{"compound": "Co8(PO4)4BrF3", "space_group": "P1", "method": "r2SCAN+U", "theoretical band gap [eV]": 3.31}
{"compound": "Ga2CuZr", "space_group": "P4/mmm", "method": "r2SCAN meta-GGA", "bulk modulus [GPa]": 122}
{"compound": "MgCa3O4", "space_group": "Pm-3m", "method": "r2SCAN meta-GGA", "shear modulus [GPa]": 88, "Young's modulus E [GPa]": 215}
{"compound": "Sn2TiO6", "space_group": "P42/mnm", "system": "gap: HSE06, wavelength: 589, thickness: 500", "method": "an independent-particle absorption spectrum (r2SCAN, shifted to HSE06's gap)", "theoretical optical absorption edge minus bandgap [eV]": 0.89, "refractive index at a wavelength of 589 nm": 2.13, "birefringence at 589 nm": 0.123}